At the PBEsol level, monoclinic Ca4MgZnO6 (No. 12) shows an orientationally averaged electronic relative permittivity εr,∞ of 4.048 and a polarization-averaged long-wavelength refractive index of 2.012.

According to r2SCAN, monoclinic BiSb3O8 (No. 5) has an orientationally averaged electronic relative permittivity εr,∞ of 4.889 and a polarization-averaged long-wavelength refractive index of 2.211.

According to PBEsol, rhombohedral CsK2Ag3Sb2 (No. 166) (on the lattice of RbK2Ag3Sb2) (remark: doubtful) has an orientationally averaged electronic relative permittivity εr,∞ of 9.460 and a polarization-averaged long-wavelength refractive index of 3.076.

According to r2SCAN+D3(BJ), tetragonal Ag6TaNbS8 (No. 115) has an orientationally averaged electronic relative permittivity εr,∞ of 4.693 and a polarization-averaged long-wavelength refractive index of 2.166.